Task: estimate the HSE12s result for Zr substituting for Ta in TaIr4Al5 (space group P4/mmm) (1 in 4).
Answer: density of states within about 0.4 eV of the Fermi level 0.171 states/eV per atom

Q: What does vdW-DF3-opt1 give for a substitutional Fe impurity at the vanadium site in Nb4VC2N3 (space group P3m1) (substituted fraction x = 1/4)?
A: The density of states within about 0.4 eV of the Fermi level is 0.399 states/eV per atom.

Q: What does GGA-PBEsol give for a neutral Ti monovacancy (site 1 of 2) in Ti3MnPt12 (space group P4/mmm) (32-atom supercell, referenced to the pure elements)?
A: The formation energy is 3.9 eV.

Task: estimate the SCAN result for copper chromium disulfide (space group R3m).
Answer: magnetic moment 0.8 μB per atom

Task: estimate the HSE result for In8PCAs6 (space group Amm2) (intermediate pair).
Answer: calculated widest gap near the Fermi level 0.449 eV and calculated gap between filled and empty levels 0.000 eV

Task: estimate the LDA result for the (110) surface of W4Rh5Zn (space group P4/mmm) (7.8 Å film).
Answer: work function 4.6 eV

Task: estimate the r²SCAN result for the (11-20) surface of CsNaPH (space group P3m1) (5.1 Å film).
Answer: surface energy 0.3 J/m²

Task: estimate the SevenNet-l3i5 (machine-learned potential) result for V4Cr3 (space group Cm).
Answer: volume 12 Å³ per atom

Q: What does r²SCAN give for a substitutional S impurity at the O site in rutile tungsten dioxide (doped with 6.25% sulfur)?
A: The mean distance from the doped site to its 3 nearest neighbours is 2.269 Å and the change in volume per atom is 4.397 %.

Task: estimate the GGA-PBEsol result for In3AsSSe2 (space group Pmn21) (remark: without LO-TO splitting).
Answer: highest zone-center phonon 301 cm⁻¹

Q: What does HSE06+D3(BJ) give for a substitutional Li impurity at the Sn site in SnTiNb2S8 (space group C2) (substituted fraction x = 1/4)?
A: The substitution energy is -1.6 eV.

Task: estimate the r2SCAN+rVV10 result for SrSe3 (space group P-421m).
Answer: electron effective mass 0.63 electron masses

Q: What does HSE give for W substituting for Sn in RuSn2 (space group I4/mcm) (25% W)?
A: The density of states within about 0.4 eV of the Fermi level is 0.412 states/eV per atom.

Task: estimate the r2SCAN+D3(BJ) result for ZrSn2TeSSe4 (space group Cm).
Answer: formation energy -0.7 eV per atom

Task: estimate the r²SCAN result for a slab model of the (110) surface of Ni2CuSb (about 10 Å thick, with zinc in place of the outermost copper).
Answer: work function 4.6 eV

Task: estimate the rVV10 result for VTe5 (space group Cmcm) (remark: without LO-TO splitting).
Answer: highest zone-center phonon 235 cm⁻¹

Task: estimate the HSE result for a neutral Se monovacancy (site 2 of 2) in scandium(III) selenide (space group C2/c) (in the selenium-rich limit, using a cell of 30 atoms) (remark: doubtful: it includes the strain energy of another functional's geometry).
Answer: formation energy 4.2 eV

Q: What does PBEsol+DMFT give for Pt2NiAg (space group R-3m)?
A: The largest lasting moment of a d shell in the paramagnet is 0.670 μB, the largest instantaneous moment of a d shell is 1.063 μB and the mass enhancement of the quasiparticles is 2.109.

Task: estimate the vdW-DF2 result for Mg2Cd2ZnS5 (space group Imm2).
Answer: calculated band gap 1.9 eV

Q: What does r2SCAN+SOC give for Ti2WCu4Al (space group P21/m)?
A: The density of states within about 0.4 eV of the Fermi level is 0.611 states/eV per atom.

Task: estimate the r²SCAN result for Sr substituting for Ca in CaMgLa2 (space group P4/mmm) (1 in 8).
Answer: substitution energy 0.2 eV

Task: estimate the LDA+U result for a substitutional Fe impurity at the Cu site in delafossite copper(I) aluminate (space group R-3m) (doped with 25% iron).
Answer: net spin moment of the cell 3 μB and largest spin moment on one atom 3.115 μB

Task: estimate the PET-OMAD-S (machine-learned potential) result for ZrSnS4 (space group P21).
Answer: formation energy -0.9 eV per atom

Task: estimate the r²SCAN result for a neutral Ba vacancy in BaCuBiAs (space group P4/nmm) (32-atom cell).
Answer: density of states within about 0.4 eV of the Fermi level 0.540 states/eV per atom